Simulation summary

crystal  space group  observed  theory  elastic stiffness constant C$_{44}$ [GPa]  Poisson's ratio (Voigt–Reuss–Hill average)  polycrystalline longitudinal sound velocity [km/s]  transverse acoustic velocity v$_T$ in polycrystalline form [km/s]  Debye temperature derived from elastic moduli [K]
purple plague (AuAl$_2$)  Fm-3m  Debye temperature = 192 K (from 197Au recoil-free fraction, Mössbauer recoil-free fraction)  DFT-PBEsol  53.22  0.338  4.716  2.333  297.5